Simulation summary

formula  functional  remark  result
film of CuAu3 (100) on SrN2O6 (100)  r2SCAN+rVV10  this method failed a lab check: work of separation  W_sep 0.47 J/m2
Cmc21 Bi2SiO5(100) on P31c Si3N4(10-10)  r2SCAN+rVV10  -  W_sep 3.68 J/m2; shortest interatomic distance across the interface 1.62 Å; interface dipole Δ -1.45 eV
film of MoSi2 (001) on SrSnO3 (001)  r2SCAN+rVV10  this method failed a lab check: work of separation  W_sep 2.65 J/m2
film of CaTi2O4 (001) on RuSi (100)  r2SCAN+rVV10  this method failed a lab check: work of separation  W_sep 2.20 J/m2
film of Sb (0001) on Mo2B (101)  r2SCAN+rVV10  -  W_sep 2.34 J/m2; shortest interatomic distance across the interface 2.37 Å; contact potential difference Φ(Sb) − Φ(Mo2B) 0.03 eV
film of RuAs2 (010) on CaCrO4 (110)  r2SCAN+rVV10  -  W_sep 1.02 J/m2; shortest interatomic distance across the interface 2.25 Å; interface dipole Δ -0.02 eV
film of As (0001) on PrB6 (111)  r2SCAN+rVV10  -  W_sep 0.59 J/m2; shortest interatomic distance across the interface 2.21 Å; contact potential difference Φ(As) − Φ(PrB6) 0.52 eV
film of MoGe2 (101) on Gd2Ti2O7 (110)  r2SCAN+rVV10  this method failed a lab check: work of separation  W_sep 1.22 J/m2